At the PET-OMat-S (machine-learned potential) level, rhombohedral CrW4 (#166) (-3% equibiaxial strain in (11-20)) shows a strain energy per atom of 44.86 meV atom⁻¹ and a mean in-plane normal stress in the tension-positive convention of -16.58 GPa.
At the PBEsol level, β-iron tetraphosphide (-3% equibiaxial strain in (001)) shows a strain energy per atom of 36.37 meV atom⁻¹ and a mean in-plane normal stress in the tension-positive convention of -14.44 GPa.